Computed values

| Crystal | Symmetry | Case | Theory | Remark | Result |
|---|---|---|---|---|---|
| hexagonal Pd2Ge | P-62m | Pb substituting for Pd (11-fold site), 8.33% Pb | LDA | - | density of states within about 0.4 eV of the Fermi level 0.333 states/eV per atom |
| CsRbO | R3m | - | PBEsol | without LO-TO splitting | top optical phonon 278 cm⁻¹ |
| tetragonal AlZn$_4$Au$_3$Ca$_2$ | P$\bar{4}$m2, No. 115 | neutral antisite Al on the Au sublattice (5-fold site), 30-atom cell, from the pure elements | optB88-vdW | doubtful: it includes the strain energy of another functional's geometry | defect formation energy 0.89 eV |
| cubic GaCuAuSc | F$\bar{4}$3m, No. 216 | Ag atom occupying a Cu lattice site, 1 in 8 | HSE06 | - | substitution energy 0.21 eV |
| hexagonal Pt$_5$Fe | P$\bar{6}$2m, No. 189 | (10$\bar{1}$0) surface, 12.4 Å film | LDA | - | density of states within about 0.2 eV of the Fermi level 1.360 states/eV per atom; spin polarisation near the Fermi level -1.72 %; largest spin moment on one atom 3.106 μB |
| Fe4Pd4Ni5 | - | (100) film, about 9 Å thick (on the ordered crystal's own axes) | HISS | - | largest spin moment on one atom 3.501 μB |
| aluminum nitride (AlN) | - | Pd atom occupying an Al lattice site, 1 in 36 | r2SCAN+rVV10 | - | substitution energy 7.45 eV |
| hexagonal Ir$_6$SrSiAs$_3$ | P$\bar{6}$m2, No. 187 | neutral Ir vacancy defect (10-fold site), 33-atom cell, from the pure elements | r²SCAN | - | defect formation energy 0.52 eV |
| tetragonal BiTi$_2$ | I4/mmm, No. 139 | - | HSE06 | - | density of states within about 0.4 eV of the Fermi level 0.735 states/eV per atom |
| monoclinic AlNi$_2$P | P2$_1$/c, No. 14 | (010) surface, 8.2 Å film | PBEsol | - | surface energy 1.70 J/m² |
| monoclinic Sn$_2$Ge$_5$ | Cm, No. 8 | B atom occupying a Ge lattice site (site 3 of 10), 1 in 30 | PET-OMAD-S (machine-learned potential) | - | substitution energy 0.75 eV |
| orthorhombic SnSc$_2$MgN$_4$ | Pmm2, No. 25 | neutral Sc vacancy defect (site 2 of 2), 32-atom cell | HSE06 | doubtful | calculated widest gap near the Fermi level 0.389 eV |